Computed values

Q: What does PBEsol give for a neutral Ni antisite on the Se site in ullmannite-type NiSbSe (24-atom cell, chemical potentials of the pure elements)?
A: The energy of formation is 2.07 eV.

Q: What does MACE-MPA-0 (machine-learned potential) give for a neutral In antisite on the As site (site 5 of 6) in In5AlAs6 (P1) (24-atom cell, chemical potentials of the pure elements)?
A: The energy of formation is 1.66 eV.

Task: estimate the PBEsol result for a neutral Ga-on-P antisite in GaP (R-3m) (under +0.75% of biaxial strain in the (0001) plane, 28-atom cell, Ga-rich).
Answer: energy of formation 1.22 eV

Q: What does MACE-MPA-0 (machine-learned potential) give for a neutral Hf monovacancy in HfSnO4 (P21/m) (24-atom cell, chemical potentials of the pure elements)?
A: The energy of formation is 16.36 eV.

Task: estimate the r2SCAN+SOC result for a neutral Si vacancy (next to 1 Mo, 5 Si, 3 V and 1 W) in VWMoSi6 (Fmm2) (27-atom cell, from the pure elements) (remark: doubtful: it includes the strain energy of another functional's geometry).
Answer: energy of formation 3.06 eV

Task: estimate the MACE-MPA-0 (machine-learned potential) result for a neutral Ga antisite on the As site (site 1 of 6) in GaAl5As6 (P3m1) (48-atom cell, chemical potentials of the pure elements).
Answer: energy of formation 1.97 eV

Task: estimate the WC result for a neutral Al monovacancy (site 6 of 6) in ordered TiTa0.5Nb0.5Al6 (Pmmm) (32-atom cell, chemical potentials of the pure elements) (remark: doubtful: it includes the strain energy of another functional's geometry).
Answer: energy of formation 2.79 eV

Q: What does MACE-MPA-0 (machine-learned potential) give for neutral interstitial O in ordered Ge0.5Si2.5N4 (I-4) (28-atom cell, chemical potentials of the pure elements)?
A: The energy of formation is 2.05 eV.

Q: What does PET-OMat-S (machine-learned potential) give for a neutral Co self-interstitial in IrCoSi4 (R-3m) (24-atom cell, chemical potentials of the pure elements)?
A: The energy of formation is -0.48 eV.

Q: What does PET-MAD-S 1.6 (machine-learned potential) give for a neutral Se antisite on the Sn site (next to 2 S and 4 Se) in TiSn3S4Se4 (C2/m) (24-atom cell, chemical potentials of the pure elements)?
A: The energy of formation is 2.13 eV.

Task: estimate the rSCAN result for a neutral N interstitial in Nb (Im-3m) (32-atom cell, from the pure elements) (remark: doubtful: it includes the strain energy of another functional's geometry).
Answer: energy of formation -3.14 eV

Q: What does MACE-MPA-0 (machine-learned potential) give for a neutral Ga monovacancy (next to 3 P and 1 Sb) in ordered GaP0.5As0.25Sb0.25 (R3m) (32-atom cell, chemical potentials of the pure elements)?
A: The energy of formation is 1.91 eV.